With GGA-PBE, we obtain for MgZnO₂ [R3̄m] (+2.25% biaxial strain in the (0001) plane) a direction-averaged hole mass m_h (harmonic mean) of 1.223 mₑ, a total energy per atom referenced to zero strain of 9.727 meV atom⁻¹ and a half-trace of the in-plane stress tensor (compression negative) of 7.002 GPa.
Calculations on SnGe₂SiO₈ [Imm2] (at 8 GPa) with GGA-PBEsol yield a direction-averaged hole mass m_h (harmonic mean) of 1.262 mₑ.